PBEsol gives tetragonal silver bismuth tungstate (AgBiW2O8) in I-4, tetragonal a lowest Γ-point phonon frequency excluding acoustic modes (imaginary reported as negative) of 55.36 cm^-1, a relative permittivity εr (electronic contribution, averaged over directions) of 5.668, a n_avg (long-wavelength limit, mean over directions) of 2.381 and a ne − no of -0.088.
TM gives tetragonal InNaS2 in I-42d, tetragonal (remark: doubtful: it relaxed to a cell whose proportions differ from the given one's by over 8%) a hole eff. mass (directional harmonic avg.) of 0.643 m₀.
PBEsol gives cubic Ti3HfCN3 in Pm-3m, cubic an average volume per atom of 10 Å³ per atom.
HISS predicts that orthorhombic AgPS in Pnma, orthorhombic (at 3 gigapascals) has a theoretical direct band gap of 1.488 eV.
HSE06 gives tetragonal K2Cs2OAt2 in I4/mmm, tetragonal a lowest Γ-point phonon frequency excluding acoustic modes (imaginary reported as negative) of 27.40 cm^-1.
MGGAC predicts that B4Se4Cl3F in Amm2 has a hole eff. mass (directional harmonic avg.) of 0.924 m₀.
r2SCAN predicts that tetragonal Ni3RuY4 in P4/mmm, tetragonal has a N(E) within ~0.2 eV of EF of 0.525 states/eV per atom.
TASK predicts that tetragonal TiAg4Te4 in I-42m, tetragonal has a hole eff. mass (directional harmonic avg.) of 0.737 m₀.
GFN1-xTB (tight binding) predicts that B1 indium arsenide (under uniaxial strain of -1.5% in the [110] direction) has a lowest Γ-point phonon frequency excluding acoustic modes (imaginary reported as negative) of 203.6 cm^-1.
HSE06 gives rhombohedral SnPd5 in R32, rhombohedral a N(E) within ~0.2 eV of EF of 0.414 states/eV per atom, a Voigt–Reuss–Hill shear modulus of 43.72 GPa, an E_Hill of 120.6 GPa, a stiffness matrix element C11 of 237.2 GPa, a stiffness matrix element C12 of 154.4 GPa and a stiffness matrix element C13 of 112.2 GPa.
r2SCAN gives monoclinic AlGaB2Sb4 in Cm, monoclinic a lowest Γ-point phonon frequency excluding acoustic modes (imaginary reported as negative) of 53.84 cm^-1.
In the lab, PtMo3 (Pm-3n) shows a band gap of 0 eV (A15, a metal, no gap). HSE12s gives A15 PtMo3 a theoretical bandgap of 0.0 eV.
HSE06 gives rhombohedral NaRbBr2 in R-3m, rhombohedral a lowest Γ-point phonon frequency excluding acoustic modes (imaginary reported as negative) of 64.39 cm^-1.
r2SCAN+rVV10 predicts that Ge5Si3 in Pm (+3.6% biaxial strain in the (001) plane, other dimensions held) has a theoretical bandgap of 0.2 eV.
HSE06 predicts that orthorhombic indium tantalate (InTaO4) in Cmmm, orthorhombic has a theoretical direct band gap of 4.076 eV.
optB88-vdW gives MoW3 in P2/m a theoretical bandgap of 0.0 eV.